Computed values

Within r²SCAN, Gd2Si2O7 (gadolinium disilicate) (space group No. 14) is found to have an rms vibrational amplitude of Gd in the a direction at 298 K of 0.067 Å, a b-axis RMS displacement of Gd at 298 K of 0.076 Å, a u_rms,∥c(Gd, 298 K) of 0.069 Å, an rms vibrational amplitude of Si in the a direction at 298 K of 0.063 Å, a b-axis RMS displacement of Si at 298 K of 0.067 Å and a u_rms,∥c(Si, 298 K) of 0.067 Å.

BrC2CsN2Ni (space group No. 139) was studied in r²SCAN, where its u_rms,∥c(Cs, 298 K) equals 0.350 Å, its Cs RMS displacement ⊥ c at 298 K equals 0.161 Å, its u_rms,∥c(Ni, 298 K) equals 0.154 Å, its Ni RMS displacement ⊥ c at 298 K equals 0.090 Å, its u_rms,∥c(C, 298 K) equals 0.157 Å and its C RMS displacement ⊥ c at 298 K equals 0.106 Å.

Within r²SCAN, Al8CaCu4 (space group No. 139) is found to have a u_rms,∥c(Ca, 298 K) of 0.078 Å, a Ca RMS displacement ⊥ c at 298 K of 0.075 Å, a u_rms,∥c(Cu, 298 K) of 0.077 Å, a Cu RMS displacement ⊥ c at 298 K of 0.088 Å, a u_rms,∥c(Al, 298 K) of 0.086 Å and an Al RMS displacement ⊥ c at 298 K of 0.078 Å.

Within r²SCAN+rVV10, BaSnP2Se8 (space group P-3) is found to have a u_rms,∥c(Ba, 298 K) of 0.132 Å, a Ba RMS displacement ⊥ c at 298 K of 0.150 Å, a u_rms,∥c(Sn, 298 K) of 0.108 Å, a Sn RMS displacement ⊥ c at 298 K of 0.109 Å, a u_rms,∥c(P, 298 K) of 0.106 Å and a P RMS displacement ⊥ c at 298 K of 0.096 Å.

Cu2GeS2Se2Zn (space group No. 31) was studied in r²SCAN, where its rms vibrational amplitude of S in the a direction at 298 K equals 0.098 Å, its b-axis RMS displacement of S at 298 K equals 0.094 Å and its u_rms,∥c(S, 298 K) equals 0.089 Å.

Within r²SCAN, B2Ga2O7Sr (space group No. 63) is found to have an rms vibrational amplitude of B in the a direction at 298 K of 0.073 Å, a b-axis RMS displacement of B at 298 K of 0.074 Å, a u_rms,∥c(B, 298 K) of 0.118 Å, an rms vibrational amplitude of O in the a direction at 298 K of 0.077 Å, a b-axis RMS displacement of O at 298 K of 0.085 Å and a u_rms,∥c(O, 298 K) of 0.130 Å.

Ba2P2O7 (space group Pnma) was studied in r²SCAN, where its rms vibrational amplitude of Ba in the a direction at 298 K equals 0.091 Å, its b-axis RMS displacement of Ba at 298 K equals 0.090 Å, its u_rms,∥c(Ba, 298 K) equals 0.092 Å, its rms vibrational amplitude of P in the a direction at 298 K equals 0.084 Å, its b-axis RMS displacement of P at 298 K equals 0.086 Å and its u_rms,∥c(P, 298 K) equals 0.085 Å.

Within r²SCAN, HNaO7P2Zn (space group No. 2) is found to have an rms vibrational amplitude of H in the a direction at 298 K of 0.153 Å, a b-axis RMS displacement of H at 298 K of 0.138 Å, a u_rms,∥c(H, 298 K) of 0.136 Å, an rms vibrational amplitude of P in the a direction at 298 K of 0.074 Å, a b-axis RMS displacement of P at 298 K of 0.073 Å and a u_rms,∥c(P, 298 K) of 0.080 Å.

YScCF2 (space group P3m1) was studied in r²SCAN, where its u_rms,∥c(Y, 298 K) equals 0.075 Å, its Y RMS displacement ⊥ c at 298 K equals 0.061 Å, its u_rms,∥c(Sc, 298 K) equals 0.073 Å, its Sc RMS displacement ⊥ c at 298 K equals 0.077 Å, its u_rms,∥c(C, 298 K) equals 0.082 Å and its C RMS displacement ⊥ c at 298 K equals 0.071 Å.

Within r²SCAN, SrMgSi2 (space group Pnma) is found to have an rms vibrational amplitude of Si in the a direction at 298 K of 0.087 Å, a b-axis RMS displacement of Si at 298 K of 0.093 Å and a u_rms,∥c(Si, 298 K) of 0.085 Å.

As4Ca3Cu2Mg2 (space group No. 164) was studied in r²SCAN, where its u_rms,∥c(Ca, 298 K) equals 0.092 Å, its Ca RMS displacement ⊥ c at 298 K equals 0.098 Å, its u_rms,∥c(Mg, 298 K) equals 0.097 Å, its Mg RMS displacement ⊥ c at 298 K equals 0.093 Å, its u_rms,∥c(Cu, 298 K) equals 0.116 Å and its Cu RMS displacement ⊥ c at 298 K equals 0.093 Å.

Within r²SCAN+U, ZnCrRhO4 (space group Imma) is found to have an rms vibrational amplitude of Rh in the a direction at 298 K of 0.054 Å, a b-axis RMS displacement of Rh at 298 K of 0.051 Å, a u_rms,∥c(Rh, 298 K) of 0.052 Å, an rms vibrational amplitude of O in the a direction at 298 K of 0.067 Å, a b-axis RMS displacement of O at 298 K of 0.067 Å and a u_rms,∥c(O, 298 K) of 0.067 Å.